First-principles data

Within SevenNet-0 (machine-learned potential), W3TaFe8 (P3m1) is found to have a bulk modulus B_0 of 242 GPa. Within WC, Ni3Pd (P-6m2, hexagonal) is found to have a mean density of states in a window of roughly ±0.2 eV centred on E_F of 2.124 states/eV per atom, an average Fermi velocity of 1.885 10⁵ m/s, a near-E_F spin polarization of -81.47 % and a largest atomic spin magnetic moment of 0.755 μ_B. zinc blende GaN (uniaxial [001] strain of +2.25%) was studied in Tersoff (force field), where its strain-induced change in total energy equals 2.919 meV atom⁻¹ and its uniaxial stress (tension positive) equals 3.718 GPa. MoO6Te (P4mm, tetragonal) was studied in DFT (PBEsol), where its direction-averaged optical dielectric constant equals 5.775 and its direction-averaged n(0) equals 2.403. Within DFT (PBEsol), TaNb4P5 (P-6m2) (-2% biaxial strain in the (0001) plane) is found to have a mean atomic volume of 15 Å³/atom. Within PET-OMat-S (machine-learned potential), Zr2Co2BiSb (R3m) is found to have a bulk modulus B_0 of 117 GPa. Within DFT (PBE), Ce3Sn (Pm-3m, cubic) (fixed La3Sn cell) is found to have a lowest optical-branch frequency at the BZ center (negative for an imaginary mode) of 80.71 cm-1. Within DFT (PBEsol), CeC3O6H3 (R3m, rhombohedral) (under biaxial strain of +1% in the (0001) plane) is found to have a near-E_F spin polarization of 92.47 %, a largest atomic spin magnetic moment of 0.959 μ_B, a strain-induced change in total energy of 0.615 meV atom⁻¹ and an average in-plane normal stress (+ tensile, − compressive) of 1.371 GPa. BiCd2 (P6/mmm, hexagonal) was studied in DFT (PBE), where its mean atomic volume equals 27 Å³/atom. C2Ge5Pb (P3m1, trigonal) (under 0.5 GPa pressure) was studied in rev-vdW-DF2, where its calculated energy gap equals 0.0 eV. O8Si3Sn (Immm, orthorhombic) was studied in r2SCAN meta-GGA, where its directionally averaged hole effective mass (harmonic mean) equals 1.352 m0, its G_Hill equals 162.0 GPa and its VRH Young's modulus equals 405.6 GPa. Within DFT (PBEsol), B8N7P (Pm, monoclinic) (uniaxial [010] strain of -1.6%) is found to have a cell parameter a of 4.602 Å, a b-axis lattice constant of 2.592 Å, a unit-cell parameter c of 8.804 Å, a mass density of 3.460 g/cc, an average nearest-neighbor distance of 1.578 Å and a d_min(P–first shell) of 1.764 Å.